According to r²SCAN, Nb4Cr2Al3C3 (space group C2/c) has an electrons per atom (filled shells, C 2p) of 3.2 and a band centre from the Fermi level (filled shells, C 2p) of -4.61 eV.

According to r²SCAN, Cu2ZnSnS4 (space group Pmn21) has a mean Bader basin volume (Cu) of 13.9 Å³, a mean Bader basin volume (Zn) of 13.2 Å³, a mean Bader basin volume (Sn) of 18.5 Å³ and a mean Bader basin volume (S) of 24.8 Å³.

At the r²SCAN level, Ca2Ni2Al3 (space group C2/m) shows a permittivity at 633 nm (ε1) of -2.7 and a permittivity at 633 nm (ε2) of 14.

At the r²SCAN level, VCr4Al (space group P4/mmm) shows an electrons per atom (filled shells, V 3d) of 3.8, a band centre from the Fermi level (filled shells, V 3d) of -1.53 eV, an electrons per atom (filled shells, Cr 3d) of 5.1, a band centre from the Fermi level (filled shells, Cr 3d) of -1.98 eV, an electrons per atom (filled shells, Al 3p) of 2.4 and a band centre from the Fermi level (filled shells, Al 3p) of -3.26 eV.

According to r²SCAN, La2AgAu3Si4 (space group P-4m2) has a mean Bader charge (La) of 1.62 e, a mean Bader charge (Ag) of -0.36 e, a mean Bader charge (Au) of -1.28 e and a mean Bader charge (Si) of 0.24 e.

At the r²SCAN level, FrGdO2 (space group P63/mmc) shows an electrons per atom (filled shells, Gd 5d) of 1.2, a band centre from the valence band top (filled shells, Gd 5d) of -1.75 eV, an electrons per atom (filled shells, Gd 4f) of 7.1, a band centre from the valence band top (filled shells, Gd 4f) of -2.35 eV, an electrons per atom (filled shells, O 2p) of 5.0 and a band centre from the valence band top (filled shells, O 2p) of -1.25 eV.

At the r²SCAN level, Sr4MgNb3O12 (space group Im-3m) shows a plasma frequency of 2.16 eV, a rms Fermi velocity of 2.90 ×10⁵ m/s and a resistivity times mean free path of 31.4 ×10⁻¹⁶ Ω m².

According to r²SCAN, Sc4CSe2 (space group Cmmm) has a shear modulus of 50.4 GPa, a Young's modulus of 122 GPa, a Poisson ratio of 0.21, a density of 4.01 g/cm³, a hydrostatic bulk modulus of 67.7 GPa and a universal anisotropy index of 0.56.

At the r²SCAN level, YCu2AgP2 (space group P-3m1) shows an electrons per atom (filled shells, Y 4d) of 2.2, an electrons per atom (filled shells, Cu 3d) of 9.7, a band centre from the Fermi level (filled shells, Cu 3d) of -3.63 eV, an electrons per atom (filled shells, Ag 4d) of 9.9, a band centre from the Fermi level (filled shells, Ag 4d) of -5.02 eV and an electrons per atom (filled shells, P 3p) of 4.2.

According to r²SCAN+rVV10, Mn3PtTe8 (space group R-3m) has a states at the Fermi level per eV per atom of its element (Mn 3d) of 0.23, a states at the Fermi level per eV per atom of its element (Pt 5d) of 0.15, a states at the Fermi level per eV per atom of its element (Te 5s) of 0.009 and a states at the Fermi level per eV per atom of its element (Te 5p) of 0.46.

At the r²SCAN level, BaAl2Ge2 (space group I4/mmm) shows a mean Bader charge (Ba) of 1.25 e, a mean Bader charge (Al) of 0.87 e and a mean Bader charge (Ge) of -1.50 e.

According to r²SCAN + SOC, RbV3O6(SeO3)2 (space group P63) has a r2SCAN gap with the coupling of 2.81 eV.

At the r²SCAN level, Ti3CoZn (space group P21/m) shows a field gradient Vzz (Co) of -4.22 ×10²¹ V/m², a field gradient's asymmetry (Co) of 0.76, a quadrupole coupling size (Co) of 42.9 MHz, a highest NQR line (Co) of 8.62 MHz, a field gradient Vzz (Zn) of -5.24 ×10²¹ V/m² and a field gradient's asymmetry (Zn) of 0.64.

According to HSE, ScRh3O6 (space group Cmmm) has a computed band gap of 0.0 eV.

At the r²SCAN level, C14 HoMg2 shows a permittivity at 633 nm (ε1) of -3.6 and a permittivity at 633 nm (ε2) of 9.3.

At the r²SCAN level, Ca5Mg4In4 (space group I4/m) shows an elastic constant (C11) of 43.2 GPa, an elastic constant (C12) of 30.2 GPa, an elastic constant (C13) of 32.4 GPa, an elastic constant (C33) of 46.6 GPa, an elastic constant (C44) of 27.4 GPa and an elastic constant (C66) of 22.2 GPa.

According to r²SCAN+rVV10, C18H28Br2 (space group P-1) has a gap slope with pressure of -52.1 meV/GPa, a computed gap slope with log volume of 0.60 eV, a computed least direct gap slope with log volume of 0.66 eV and a hydrostatic bulk modulus of 11.6 GPa.

According to r²SCAN+rVV10, K2NaPmBr6 (space group P21/c) has a nearest neighbours (Pm–Br) of 2.86 Å, a nearest neighbours (Na–Br) of 2.90 Å and a nearest neighbours (K–Br) of 3.25 Å.

At the r²SCAN level, SrMgAl2Ge2 (space group P-3m1) shows an elastic constant (C11) of 91.2 GPa, an elastic constant (C12) of 65.1 GPa, an elastic constant (C13) of 15.4 GPa, an elastic constant (C33) of 88.0 GPa, an elastic constant (C44) of 38.9 GPa and an elastic constant (C14) of 14.5 GPa.

According to r²SCAN, TaPd4In (space group C2/m) has a mean Bader basin volume (Ta) of 13.5 Å³, a mean Bader basin volume (Pd) of 16.9 Å³ and a mean Bader basin volume (In) of 15.2 Å³.

According to r²SCAN, Mg2AgAl2 (space group C2/m) has a mean Bader charge (Mg) of 1.48 e, a mean Bader charge (Ag) of -1.94 e and a mean Bader charge (Al) of -0.52 e.

According to r²SCAN + SOC, TlAuBr2 (space group C2/m) has a r2SCAN gap with the coupling of 2.03 eV.

According to r²SCAN, Ti5Si2Sb (space group I4/mcm) has a field gradient Vzz (Si) of 2.45 ×10²¹ V/m², a field gradient's asymmetry (Si) of 0.17, a field gradient Vzz (Sb) of 7.77 ×10²¹ V/m², a field gradient's asymmetry (Sb) of 0.00, a quadrupole coupling size (Sb) of 102 MHz and a highest NQR line (Sb) of 30.6 MHz.

According to r²SCAN+rVV10, trigonal Ge2Sb2Te5 has an electron effective mass of 0.16 m_e.

According to r²SCAN, SrMgGa2 (space group Pnma) has a mean Bader basin volume (Sr) of 21.1 Å³, a mean Bader basin volume (Mg) of 9.3 Å³ and a mean Bader basin volume (Ga) of 34.7 Å³.

According to r²SCAN, Sc4CS2 (space group Cmmm) has a shear modulus of 65.4 GPa, a Young's modulus of 158 GPa, a Poisson ratio of 0.21, a density of 3.30 g/cm³, a hydrostatic bulk modulus of 91.0 GPa and a universal anisotropy index of 0.32.

According to r²SCAN+rVV10 shifted to the HSE06 gap, Li2TcI6 (space group R-3) has a computed onset above band gap of 0.11 eV, an onset of direct absorption at 10 per μm of 2.05 eV, a direct absorption at 589 nm of 15 per μm and an efficiency of an ideal solar cell 0.5 μm thick by direct absorption of 24.1 %.

According to r²SCAN, Y2AuIn (space group Amm2) has an elastic constant (C11) of 122 GPa, an elastic constant (C12) of 65.3 GPa, an elastic constant (C13) of 53.4 GPa, an elastic constant (C22) of 91.1 GPa, an elastic constant (C23) of 45.9 GPa and an elastic constant (C33) of 135 GPa.

According to r²SCAN+rVV10, La3Sb (space group Pm-3m) has a mean Bader charge (La) of 0.59 e and a mean Bader charge (Sb) of -1.78 e.

At the r²SCAN level, the 121Sb Mössbauer effect in Pd4Cu3Sb2 (space group C2/m) shows an isomer shift against InSb (Sb) of 1.24 mm/s, a quadrupole coupling (Sb) of 2.32 mm/s, a field gradient Vzz (Sb) of -5.30 ×10²¹ V/m² and a field gradient's asymmetry (Sb) of 0.44.

According to r²SCAN+rVV10, GaBi (space group Cmcm) has a plasma frequency of 9.43 eV, a rms Fermi velocity of 13.9 ×10⁵ m/s, a resistivity times mean free path of 8.04 ×10⁻¹⁶ Ω m², a lowest plasma frequency of 8.60 eV, a highest plasma frequency of 10.04 eV and a resistivity times mean free path along best axis of 7.41 ×10⁻¹⁶ Ω m².

At the r²SCAN level, Mn4AuC2As (space group P-6m2) shows a nearest neighbours (Mn–C) of 1.97 Å, a nearest neighbours (Mn–As) of 2.47 Å and a nearest neighbours (Mn–Au) of 2.78 Å.